Compound	Method	Remark	Result
I4/mcm V5Si3 (110)/Pm-3m ZrRh3 (110)	r²SCAN+rVV10	-	work of separation W_sep 5.17 J m-2; shortest interfacial contact distance 2.24 Å; ΔΦ (film relative to the substrate) 0.380 eV
Fm-3m LaP (100)/P63cm GdInO3 (10-10)	r²SCAN+rVV10	-	work of separation W_sep 2.06 J m-2; shortest interfacial contact distance 2.35 Å; interfacial dipole shift 0.734 eV
Pm-3m Ni3Si (110)/P-3m1 HfTe2 (0001)	r²SCAN+rVV10	-	work of separation W_sep 1.74 J m-2; shortest interfacial contact distance 2.42 Å; ΔΦ (film relative to the substrate) -0.425 eV
I-4 ZnGa2Se4 (001)/P4/nmm LaSF (001)	r²SCAN+rVV10	-	work of separation W_sep 1.02 J m-2; shortest interfacial contact distance 2.37 Å; interfacial dipole shift 1.11 eV
I41/amd Sn (100)/Cmce BaSiN2 (010)	r²SCAN+rVV10	this method failed a lab check: work of separation	work of separation W_sep 0.580 J m-2
P41212 SiO2 (001)/C2/c BiVO4 (010)	r²SCAN+rVV10	-	work of separation W_sep 2.22 J m-2; shortest interfacial contact distance 1.68 Å; interfacial dipole shift 1.32 eV
Fm-3m Al(111) on R-3m Ti5Al2C3(0001)	r²SCAN+rVV10	-	work of separation W_sep 3.62 J m-2; shortest interfacial contact distance 2.64 Å; ΔΦ (film relative to the substrate) -0.713 eV
Immm V3B4 (001)/P-4m2 AlInP2 (100) [zincblende (110)]	r²SCAN+rVV10	this method failed a lab check: work of separation	work of separation W_sep 3.14 J m-2
F-43m AlAs (110)/Pnnm RuSb2 (110)	r²SCAN+rVV10	-	work of separation W_sep 0.797 J m-2; shortest interfacial contact distance 2.63 Å; interfacial dipole shift 0.147 eV
Fm-3m Pt (100)/I4/mmm Na4OI2 (001), lattice match 2	r²SCAN+rVV10	this method failed a lab check: work of separation	work of separation W_sep 0.970 J m-2
Fd-3m YIr2(111) on Pm-3m MgAg(111)	r²SCAN+rVV10	-	work of separation W_sep 3.05 J m-2; shortest interfacial contact distance 2.63 Å; ΔΦ (film relative to the substrate) 0.0784 eV
Pm-3m LaPb3 (110)/Pm-3m Ca3PN (110)	r²SCAN+rVV10	this method failed a lab check: work of separation	work of separation W_sep 1.34 J m-2
I-4 ZnAl2Se4 (100)/P63mc ZnO (11-20)	r²SCAN+rVV10	-	work of separation W_sep 0.346 J m-2; shortest interfacial contact distance 2.61 Å; interfacial dipole shift -1.00 eV
P-4m2 Si3Ge (112) [diamond structure (110)]/Pa-3 SrN2O6 (110), lattice match 2	r²SCAN+rVV10	-	work of separation W_sep 0.916 J m-2; shortest interfacial contact distance 1.59 Å; interfacial dipole shift 0.849 eV
P-62m Yb3Si5 (10-10)/Fm-3m TaN (100)	r²SCAN+rVV10	-	work of separation W_sep 1.99 J m-2; shortest interfacial contact distance 2.66 Å; ΔΦ (film relative to the substrate) 1.19 eV
Fm-3m TiN (100)/R-3m KHoS2 (10-14)	r²SCAN+rVV10	this method failed a lab check: work of separation	work of separation W_sep 0.715 J m-2
P-4m2 AlGaAs2(100) [zincblende (110)] on F-43m GaAs(110)	r²SCAN+rVV10	-	work of separation W_sep 1.86 J m-2; shortest interfacial contact distance 2.45 Å; interfacial dipole shift -0.0560 eV
Im-3m K (100)/I41/a SrMoO4 (001)	r²SCAN+rVV10	this method failed a lab check: work of separation	work of separation W_sep 0.421 J m-2
P-3m1 Sc2C (0001)/I4/mcm CuAl2 (101)	r²SCAN+rVV10	-	work of separation W_sep 2.76 J m-2; shortest interfacial contact distance 2.69 Å; ΔΦ (film relative to the substrate) -0.526 eV
Pna21 ZnCl2(010) on F-43m SiC(110)	r²SCAN+rVV10	-	work of separation W_sep 1.25 J m-2; shortest interfacial contact distance 1.92 Å; interfacial dipole shift 0.185 eV
Fm-3m Ar (100)/Fm-3m MgO (100)	r²SCAN+rVV10	-	work of separation W_sep 0.140 J m-2; shortest interfacial contact distance 3.20 Å; interfacial dipole shift -0.315 eV
F-43m LiAlSi (110)/Pm-3m CsBr (110)	r²SCAN+rVV10	-	work of separation W_sep 0.484 J m-2; shortest interfacial contact distance 2.59 Å; interfacial dipole shift 1.56 eV
P63/mmc Hf2S (0001)/Fm-3m Ag (111)	r²SCAN+rVV10	-	work of separation W_sep 3.00 J m-2; shortest interfacial contact distance 2.75 Å; ΔΦ (film relative to the substrate) 0.0654 eV
Im-3m Cr (100)/Fm-3m Cu (111), lattice match 2	r²SCAN+rVV10	-	work of separation W_sep 2.81 J m-2; shortest interfacial contact distance 2.38 Å; ΔΦ (film relative to the substrate) -1.14 eV